Computed values

r²SCAN run on B (P42/nnm) finished: imaginary part of the interband dielectric function at 0.5 eV = 53, imaginary part of the interband dielectric function at 0.75 eV = 28, imaginary part of the interband dielectric function at 1 eV = 18, imaginary part of the interband dielectric function at 1.25 eV = 12, imaginary part of the interband dielectric function at 1.5 eV = 6.1, imaginary part of the interband dielectric function at 2 eV = 3.4